Simulation summary

Within rev-vdW-DF2//r2SCAN+rVV10, the reaction Hf(NMe2)4 → C8H23HfN4* + H* (by C-H scission; Hf(NMe2)4 = tetrakis(dimethylamido)hafnium) at a full inhibitor layer of (dimethylamino)trimethylsilane (bound by SiMe3(NMe2) → SiC5H14N* + ½ H2; 2.0 per nm²) on clean Mo(110) (1.54 nm² surface unit cell) (remark: not checked against measurements; an unconfirmed saddle; the inhibitors move aside, over an unknown barrier) is found to have a transition-state energy relative to the separated reactants of 0.63 eV, an ETS − EIS, with the adsorbed state as initial state (IS) of 1.13 eV and a shift of the transition-state energy by the inhibitor, inhibited less uninhibited surface, each at its best site of 3.45 eV.
The reaction MoCl5 → MoCl4* + Cl* at a full inhibitor layer of bis(dimethylamino)dimethylsilane (bound by SiMe2(NMe2)2 + 2 H* → SiC4H13N* + C2H7N; 2.0 per nm²), less one molecule per cell, on amorphous WO3 with 4.1 OH per nm² (a model of tungsten's native oxide) (1.46 nm² cell, gas at 10 Pa) was studied in transition-state theory on r2SCAN+rVV10 (remark: not checked against measurements; an unconfirmed saddle; one patch of a glass that a learned potential made; with estimated vibrations), where its log10(A / s⁻¹) for the reaction from the adsorbed state at 400 °C equals 13.2 and its log10(k/s⁻¹) from the adsorbed state at 400 °C equals 5.6.
wurtzite Al₀.₈₃Sc₀.₁₇N with 8.33% In on the cation sublattice (fully relaxed, one Al₃₆Sc₈In₄N₄₈ SQS, uniform switching through the layered hexagonal (P6_3/mmc) structure) was studied in HSE06 on r2SCAN+rVV10 geometries (remark: not checked against measurements), where its energy barrier to polarisation reversal, ΔEb equals 183.6 meV per formula unit.
aqueous [Co(CH4N2O)(H2O)5]²⁺ (octahedral, quartet, ligand bound by 1 carbonyl O; ligand, in any protonation state: urea) was studied in ωB97M-V/SMD//B3LYP-D4 with 12 explicit outer waters (remark: a structure keeps a stray imaginary mode), where its total outer-water charge (IAO) equals 0.51 e.
gaseous ZrCl4(C2H4) (name: tetrachloro(ethylene)zirconium) was studied in B2GP-PLYP-D3(BJ)//ωB97X-D3(BJ) (remark: not checked against measurements; DFT may falsely share the charge between the ion's pieces), where its adiabatic ionization energy (AIE) with the cation as a loose complex of fragments equals 9.78 eV.
A Ga atom (bonded to 4 O; 3.09 Å from the defect) at interstitial H (charge -1; as a hydroxyl; nearest metals Ga at 2.3 Å, Zn at 2.4 Å, In at 2.6 Å, Zn at 2.9 Å and In at 3.0 Å) in amorphous InGaZnO4 of low density (4.75 g/cm³) was studied in r²SCAN (remark: not checked against measurements; a learned potential made the glass; metals trap two of the electrons, and in HSE06 such forms are almost never as stable as charge +1; without the cell's charged background, about 0.2 eV higher per unit of positive charge; with the core hole its sign may differ), where its initial-state Ga 1s binding energy relative to the average for gallium in the defect-free film equals 0.21 eV and its ΔEB(Ga 1s, initial state) with respect to the same site in the defect-free cell equals -0.12 eV.
the gas-phase reaction Co(acac)2 + HF → CoF(acac) + Hacac (acac: acetylacetonato) was studied in transition-state theory on ωB97M-V//PBE0-D3(BJ) (remark: not checked against measurements; the saddle lies below the separated products; the barrier from the reactants' complex may be much higher), where its log10(k_obs/s⁻¹) under pseudo-first-order conditions, 100 Pa co-reactant, 200 °C equals 1.3, its log10(k_obs/s⁻¹) under pseudo-first-order conditions, 100 Pa co-reactant, 300 °C equals 2.8 and its log10(k_obs/s⁻¹) under pseudo-first-order conditions, 100 Pa co-reactant, 400 °C equals 2.9.
the gas-phase dissociative electron attachment e⁻ + AlCl2(SMe) → AlCl2 + SMe⁻ was studied in CCSD(T)//ωB97X-D3(BJ) (remark: not checked against measurements), where its thermochemical reaction threshold ΔE(0 K) equals 2.01 eV.
a threefold-coordinated Si atom (O_3≡Si•) near the interface of SiO₂ on Si(110) (model 2) (in the amorphous SiO₂, 3.5 Å away from interface 1) was studied in HSE06 (remark: one site in one model; one charge is only metastable; this method missed its lab check), where its unrelaxed charge transition level (-1 → 0, initial-state geometry) with respect to the valence band top of Si equals 0.68 eV, its E(q = 0, geometry of q = -1) − E(q = 0, relaxed geometry) equals 1.30 eV and its total mass-weighted displacement, 0/-1 equals 2.1 amu^½ Å.
AlMe2Cl adsorbed on β-Si3N4(0001) with 6.0 Cl and 6.0 NH per nm² (coverage 0.67 per nm², reacted: split into AlCH3Cl2 (with Cl from the surface, unbound) and CH3 (on Si), 1 Al-C bond opened) was studied in rev-vdW-DF2//r2SCAN+rVV10 (remark: not checked against measurements; counts from the monomer, though the vapour can be largely dimers; other products may be lower), where its reactive chemisorption energy, gas-phase reference (negative = exothermic) equals -1.08 eV.
Within transition-state theory on optB88-vdW//r2SCAN+rVV10, the reaction Mo(cht)(CO)3 → Mo(cht)(CO)2* + CO* (Mo(cht)(CO)3 = tricarbonyl(cycloheptatriene)molybdenum) at a full inhibitor layer of butylphosphonic acid (bound by BuPO3H2 → PC4H10O3* + ½ H2; 5.6 per nm²), less one molecule per cell, on bare TiN(100) surface (1.78 nm² periodic slab, gas held at 10 Pa) (remark: not checked against measurements; a surface atom is drawn up, over an unknown barrier; from a constrained structure, not a true saddle; its electronic state is in doubt; the final products' energy is unknown; with estimated vibrations) is found to have a log10 of the net turnover frequency in s⁻¹ at 150 °C, neglecting competing reactions of -95.9, a log10 of the net turnover frequency in s⁻¹ at 250 °C, neglecting competing reactions of -78.2 and a log10 of the net turnover frequency in s⁻¹ at 350 °C, neglecting competing reactions of -66.1.
Within HSE06 on r2SCAN geometries, an O atom (bonded to 3 In; to 4 In without the defect; 3.22 Å from the defect) at an O vacancy holding one H (charge +1; as H on metal; the missing O was bonded to 1 In, 1 Ga and 1 Zn; nearest metals Ga at 1.8 Å, Zn at 2.0 Å, In at 2.5 Å, Zn at 3.3 Å and In at 3.8 Å) in amorphous oxide with a metal composition of In:Ga:Zn = 5:1:6 (remark: such values missed their lab check; a learned potential made the glass) is found to have a ¹⁷O quadrupole coupling constant (C_Q) of 4.37 MHz.
Within ωB97X-D3(BJ), gaseous Hdmae (name: 2-dimethylaminoethanol) is found to have a ZPE of 4.236 eV.
Within CCSD(T)//ωB97X-D3(BJ), the gas-phase reaction IrF₆ + HI → IrF₅I + HF (remark: the same calculation in ωB97M-V missed its lab check on transition metals' reaction enthalpies; strong spin-orbit coupling is left out) is found to have an enthalpy change of the reaction at 298 K of -75.7 kJ mol⁻¹.
the polar Pca2₁ phase of Hf₀.₅Zr₀.₅O₂ with 6.25 cat.% Ge ((001) film, 0% epitaxial strain, one Hf₁₅Zr₁₅Ge₂O₆₄ SQS supercell) was studied in r2SCAN+rVV10, where its average Bader charge per Ge atom equals 2.52 e, its average Bader charge per Hf atom equals 2.73 e, its average Bader charge per Zr atom equals 2.69 e and its average Bader charge per O atom equals -1.35 e.
An O atom (bonded to 3 Ga; 3.12 Å from the defect) at interstitial H (charge -1; as a hydroxyl; nearest metals Ga at 2.4 Å, Zn at 2.7 Å, Ga at 2.9 Å, In at 3.1 Å and In at 3.2 Å) in amorphous oxide with a metal composition of In:Ga:Zn = 1:3:2 was studied in r²SCAN (remark: not checked against measurements; a learned potential made the glass; metals trap two of the electrons, and in HSE06 such forms are almost never as stable as charge +1; includes a lasting rearrangement of the glass; without the cell's charged background, about 0.2 eV higher per unit of positive charge; with the core hole its sign may differ), where its initial-state O 1s binding energy relative to the average for oxygen in the defect-free film equals 0.56 eV and its ΔEB(O 1s, initial state) with respect to the same site in the defect-free cell equals -0.18 eV.
The W interstitial in TaN in P6̄m2 was studied in RPBE on r2SCAN geometries (remark: not checked against measurements), where its dissolution energy of W, referenced to bulk W equals 13.49 eV.
cleavage of the RuF₅–F bond in gas-phase RuF₆ was studied in PBE0-D3(BJ)//ωB97X-D3(BJ) (remark: not checked against measurements), where its bond dissociation energy (BDE) at 0 K equals 1.70 eV.
aqueous-phase scission of the germanium–oxygen bond in Ge(OGeH₃)(OH)₂-OGeH₃ (a molecular model for GeO₂) by HF (explicit solvation by 3 further H2O, 1 mol dm⁻³ etchant, by an associative mechanism) was studied in LC-ωPBE-D3(BJ)/SMD//B3LYP-D4 (remark: this method missed its lab check), where its ΔG(separated reactants → product complex) at 25 °C equals 15.7 kJ mol⁻¹.
Within r2SCAN+rVV10, tetragonal (P42/nmc) ZrO2 with S on 6.25% of the anion sites (stress-free, Zr32O60S4 cell) (remark: the tetragonal cell is distorted, and is tetragonal only on average) is found to have an effective coordination number (ECN) of Zr of 6.2, a mean interatomic distance from Zr to its bonded neighbors of 2.149 angstrom, an effective coordination number (ECN) of O of 3.2, a mean interatomic distance from O to its bonded neighbors of 2.146 angstrom, an effective coordination number (ECN) of S of 4.1 and a mean interatomic distance from S to its bonded neighbors of 2.555 angstrom.
The removal of one surface atom as GeBr2(g) on originally adsorbate-free Ge(100) with buckled dimer rows in p(2×2) order, with 9.4 Br nm⁻² added by adsorption (surface unit cell of 1.28 nm²) was studied in rev-vdW-DF2//r2SCAN+rVV10 (remark: not checked against measurements; a rebuilt layer, which a real surface needn't reach; an upper bound), where its ΔE_rem (minimum over sites found, any ligands supplied by the surface) equals 0.67 eV.
CF₄ on unpassivated MgO(100) (associative (non-dissociative) adsorption at 0.71 nm⁻²) was studied in r2SCAN+rVV10 (remark: not checked against measurements), where its adsorption energy, defined as E(adsorbate/surface) − E(surface) − E(free adsorbate) equals -0.28 eV.
Within HSE06 on r2SCAN geometries, an O atom (bonded to 4 In; 3.51 Å from the defect) at interstitial H (charge -1; as H on metal; nearest metals In at 1.9 Å, In at 2.2 Å, In at 2.5 Å, In at 3.4 Å and In at 3.6 Å) in amorphous In-Ga-Zn oxide (In:Ga:Zn = 10:1:1) (remark: such values missed their lab check; a learned potential made the glass; usually not the lowest form at this charge; includes a lasting rearrangement of the glass) is found to have a ¹⁷O quadrupole coupling constant (C_Q) of 3.26 MHz.
the CH₃O adlayer on the Mo/Si-terminated (110) surface of tetragonal MoSi₂ (1.25 nm² surface supercell) was studied in rev-vdW-DF2 (remark: the surface itself rearranges), where its electron work function at a surface coverage of 9.6 nm⁻² equals 2.89 eV and its average Bader charge per adsorbate at a coverage of 9.6 nm⁻² equals -0.77 e.